DFT results

## Si, Al_{Si}-V_{Si} complex, charge -2, spin 1/2, about C2h symmetry, nucleus: Si with 4 Si at 2.36 to 2.39 Å, 4.02 Å from the atom with the most spin, mean of 4 alike
HSE06 results
remark: the isotropic part lacks core polarization
²⁹Si principal hyperfine coupling constant (smallest in magnitude): -4.61 MHz
median-magnitude eigenvalue of A(²⁹Si): -4.73 MHz
largest-magnitude principal value of the ²⁹Si hyperfine tensor: -8.71 MHz